Simulation summary

| Compound | Space group | Case | Functional | Remark | Result |
|---|---|---|---|---|---|
| bare NiSi(010), in the setting Pnma, whose b is the shortest axis | - | C atom (bonded to H and 2 C, and to Si of the surface) of intact adsorbed Ru(EtCp)2, coverage 0.44 per nm² | r2SCAN ΔSCF on r2SCAN+rVV10 geometries | its lab check passed, but had no case like this; the thin slab distorts; the surface is metastable, as it has a lower form; partly dissociated, with a bond stretched by over 18% | C 1s core-level binding energy relative to EF (calibrated against one experimental peak) 284.19 eV |
| wurtzite AlN alloyed with Sr and Sn at 8.33% and 8.33% of the cation sites, respectively | - | 0 GPa, one Al40Sr4Sn4N48 quasirandom supercell, spatially uniform +P to −P switching through P6_3/mmc | HSE06 on r2SCAN+rVV10 geometries | not checked against measurements | switching barrier Eb 304.9 meV per formula unit |
| CuAu-I ordered InGaAs2 | - | Sb_Ga center, total magnetic moment 0 μB for q = +2 and 1 μB for q = +1 | HISS + one-dimensional multiphonon theory with HSE06 coupling | such values missed their lab check badly, and real capture can be far faster | direct nonradiative multiphonon electron capture cross section at T = 300 K, initial charge state +2 5.8e-13 cm² |
| O vacancy near the interface of SiO2 on polar Al0.25Ga0.75N surfaces | - | within amorphous SiO2, 2.6 Å from interface 1 (Al0.25Ga0.75N (0001), metal face, against SiO2), 2 Si neighbours at the site | DFT-HSE06 | one site in one model; a metastable level; this method missed its lab check | Et − Ev (+1/0), a-SiO2 1.88 eV; E_CBM(a-SiO2) − ε(+1/0) 5.59 eV |
| amorphous oxide with a metal composition of In:Ga:Zn = 1:4:1 | - | O atom (bonded to 1 In and 2 Ga; 3.85 Å from the defect) at an O vacancy holding one H (charge -1; as H on metal; the missing O was bonded to 1 In and 2 Ga; nearest metals In at 1.8 Å, Ga at 1.8 Å, Ga at 2.4 Å, Ga at 3.2 Å and Ga at 3.3 Å) | DFT-r2SCAN | such values missed their lab check; a learned potential made the glass; metals trap two of the electrons, and in HSE06 such forms are almost never as stable as charge +1 | C_Q(¹⁷O) 5.18 MHz; asymmetry parameter η of the electric field gradient tensor 0.60 |
| ScAl | Pm-3m | Cd migration by the vacancy mechanism, on Sc's site, paired with a vacancy of Sc, rich limits set by the pure elements or spontaneous vacancies, ignoring other compounds | DFT-r2SCAN | this method missed its lab check; the whole cell distorts, so it may depend on the cell's size; an upper bound; diffusion in real samples may be far faster | activation energy of diffusion with equilibrium vacancies, Sc-rich 2.67 eV; activation energy of diffusion with equilibrium vacancies, Al-rich 1.68 eV |
| reaction Ru(acac)3* → Ru(CH3C(O)CC(CH3)O)(acac)2* + H* on Al-terminated RuAl(100) precovered with 11.2 H per nm² | - | 1.61 nm² cell, acac: acetylacetonate | rev-vdW-DF2 | this method missed its lab check on clean surfaces' barriers; the barrier may be far too high, as the path may not begin at the reactant's lowest pose; any barrier to entering the layer is left out | energy of the activated complex relative to the reactant in the gas phase -2.70 eV |
| reaction ZrCpCl3* + H* → ZrCpCl2* + HCl* on Si-terminated ZrSi2(021) (axes c < a < b) | - | - | harmonic transition-state theory on RPBE//rev-vdW-DF2 | the barrier may be too low, as DFT didn't follow the whole path | lg(kf/s⁻¹) at 200 °C, site-normalised, unit coverages -3.6; lg(kf/s⁻¹) at 300 °C, site-normalised, unit coverages -0.6; lg(kf/s⁻¹) at 400 °C, site-normalised, unit coverages 1.4; log10 of the reverse reaction rate per site in s⁻¹ at unit coverages and 300 °C 8.0 |
| second transition state in the aqueous cleavage of the Ge-O bond of Ge(GeH3)(OH)2-OGeH3 (a cluster model of germanium's native oxide) by water | - | 3 further explicit waters, in pure water, associative path; at this point: Ge-O breaks | B3LYP-D4/C-PCM | - | Ge–O distance to the leaving group 2.657 Å; imaginary frequency magnitude 88 1/cm |
| antipolar Pbca-Hf0.25Zr0.75O2 with 6.25% of the host cations replaced by lanthanum and 1.56% of the oxygen sites left vacant to compensate | - | zero stress, one Zr23Hf7La2O63 special quasirandom structure (SQS) | r2SCAN+rVV10 | not checked against measurements | calculated band gap Eg (counting any defect levels) 4.05 eV |
| wurtzite ZnO | P63mc | Ag on Zn's site next to Na on Zn's site, in its lowest form at each charge | DFT-r2SCAN | the pair may not be bound; not checked against measurements | (-/2-) defect level above the top of the valence band 1.15 eV; pressure dependence of the (-1/-2) level above EV, d(ET − EV)/dP 5 meV/GPa; linear pressure coefficient of E_CBM − ε(-1/-2) 6 meV/GPa |
| H at the [1-10]-tilt Σ3 (111) symmetric grain boundary in bcc W | - | interstitial solute, N/A = 1.44 nm⁻² | PBEsol + Landauer transport | the same calculation in r2SCAN missed its lab check on pure metals' clean boundaries; may not be converged | solute-induced increase in specific grain boundary resistance 0.020 fΩ m²; ASR (area-specific resistance) 1.44 fΩ m²; mean electron reflection probability 57.1 %; Landauer conductance per unit cross-sectional area 0.3979 ×10¹⁵ S/m² |
| amorphous In-Ga oxide (In:Ga = 1:2) | - | O atom (bonded to 1 In and 3 Ga; to 1 In and 2 Ga without the defect; 2.89 Å from the defect) at interstitial H (charge -1; as a hydroxyl; nearest metals Ga at 2.3 Å, Ga at 2.5 Å, In at 2.5 Å, Ga at 2.9 Å and In at 3.0 Å) | LAK on r2SCAN geometries | such values missed their lab check; a learned potential made the glass; metals trap two of the electrons, and in HSE06 such forms are almost never as stable as charge +1; includes a lasting rearrangement of the glass | C_Q(¹⁷O) -1.13 MHz |
| NaCl-type MgO with 8 Cd substituted for Mg per 16 formula units | - | SG P1, 1 SQS cell, unstressed, pc axes a ≤ b ≤ c | DFT (LDA) | not checked against measurements; includes local shifts around the defects | average polar shift of Mg in the a direction 0.002 Å; mean Mg polar displacement ⟨ub⟩ 0.002 Å; average Mg polar off-centering along c 0.003 Å; ionic dipole moment per unit volume from formal charges 0.1 μC/cm2 |
| indium zinc oxide (amorphous, 1 In per 3 Zn) | - | O atom (bonded to 2 In and 2 Zn at 1.99 to 2.29 Å), undefected host, quenched structure no. 7 | LAK on r2SCAN geometries | such values missed their lab check; a learned potential made the glass | C_Q(¹⁷O) 2.49 MHz |
| hafnium(IV) silicate (HfSiO4) | I41/amd | Sn_Hf center, charge +1, spin 1/2, about C1 symmetry, nucleus: Si with 4 O at 1.60 to 1.66 Å, 1.66 Å from the atom with the most spin | PBEsol on HSE06 geometries | - | site spin magnetisation (Voronoi-cell integration) -0.004 electrons |
| hydroxylated α-cristobalite SiO2(101) (single silanols, 4.9 OH/nm²) | - | band of the antisymmetric deformation of CH3 bonded to C (8 modes per cell) at the reacting site after the step O-SiMe3* + [AlMe2(OiPr)]2 → O-Al2Me3(OiPr)2* + SiMe4 (earlier: SiMe3(NMe2) binds at O-H and loses NMe2 as HNMe2), A_cell = 1.6 nm² | rev-vdW-DF2 | not checked against measurements; the product may have lower forms | out-of-plane IR intensity per cell 11 km/mol |
| product complex of the gas-phase silylation Hf(N(CH3)2)3Cp + SiH4 → Hf(N(CH3)2)2(SiH3)Cp + HN(CH3)2 | - | singlet state | r2SCAN-D4//ωB97X-D3(BJ) | not checked against measurements | enthalpy relative to the separated reactants at 298 K 43.4 kJ mol⁻¹ |
| Ge(111) capped by a monolayer of H, one on each topmost Ge | - | etch step Br2(g) → Br (on a further Ge and a further Ge) + Br (on a further H), with the surface's Ge-Ge and Ge-H parted, which frees HBr (the first reaction of Br2 near the Ge-Ge back bond of (*Ge)GeBr3; once the site has reacted with 2 HBr), A = 1.25 nm² per surface cell | transition-state theory on rev-vdW-DF2//r2SCAN+rVV10 | r2SCAN+rVV10 missed its lab check on barriers; a lower path may exist; another bond may react more easily; the saddle may be that of another motion | log10 of the reaction rate per free site (s⁻¹) from the gas at 1 Torr and 25 °C -7.6; log10 of the reaction rate per free site (s⁻¹) from the gas at 1 Torr and 250 °C -3.7; log10 of the reaction rate per free site (s⁻¹) from the gas at 1 Torr and 600 °C -1.5; base-10 logarithm of the forward rate constant in s⁻¹ at 25 °C, with the adsorbed state as the initial state -4.6; base-10 logarithm of the forward rate constant in s⁻¹ at 250 °C, with the adsorbed state as the initial state 2.4; base-10 logarithm of the forward rate constant in s⁻¹ at 600 °C, with the adsorbed state as the initial state 6.1 |
| Me-amd loss from adsorbed Al(Me-amd)I2, giving AlI2* + Me-amd*, on Al/Co-terminated CoAl(110) | - | Me-amd: N,N'-dimethylacetamidinate | harmonic transition-state theory on optB88-vdW//rev-vdW-DF2 | the same calculation in rev-vdW-DF2 missed its lab check on barriers; close to its periodic image, so may depend on the cell's size; only an estimate, as no saddle converged; further bonds break past the saddle | base-10 logarithm of the reactive sticking coefficient at 300 °C -1.3 |
| Ni2Al3 | P-3m1 | vacancy-assisted magnesium migration, Al-site substitutional–vacancy pair, vacancy also on the Al site | RPBE on r2SCAN geometries | not checked against measurements; an upper bound; activation energies built on it missed their lab check | activation energy for migration within the (001) plane 0.89 eV; upper bound on the 3D migration barrier 1.19 eV; highest transition-state energy among the impurity hops, referenced to the ground-state impurity–vacancy complex 0.26 eV |
| amorphous Hf2Si2O5N2 | - | reaction Hf-O + H2 → Hf-H + H-O of one molecule with one Hf-O bond, at one 2.33 Å bond picked as typical, with the attacked Hf bonded to 5 O and 2 N, and the leaving O to 1 Si and 2 Hf at angles of 87° and 108° to the bond | PBE0-D3(BJ) on r2SCAN+rVV10 geometries | a learned potential made the glass | calculated Γ-point band gap of the cell before the molecule is introduced 4.96 eV; calculated zone-centre energy gap of the cell before the neighbouring molecule reacts 5.17 eV |
| CHCHCCC* → CHCHC* + C2* on the Al/Cu-terminated η2-CuAl(001) surface, indexed with b < c < a | - | - | RPBE//rev-vdW-DF2 | not checked against measurements | ΔrE for separately adsorbed species 1.02 eV |
| theta-Al2O3 | C2/m | Mg on Al's site next to a vacancy of O, charge 0, spin 1/2, on the O site with 3 Al at a mean 1.83 Å and the Al site with 6 O at a mean 1.93 Å, about C1 symmetry, nucleus: Mg with 5 O at 1.95 to 2.10 Å, part of the defect, 3.33 Å from the atom with the most spin | DFT-HSE06 | this charge is never the stable one | magnesium-25 quadrupole coupling constant eQV_zz/h 13.4 MHz; ηQ 0.45; site spin magnetisation (Voronoi-cell integration) 0.110 electrons; local s-channel spin population (PAW-sphere projection) 0.003 electrons; p contribution to the site's PAW-sphere spin magnetisation 0.005 electrons; d-projected spin magnetization within the atom's PAW sphere 0.003 electrons |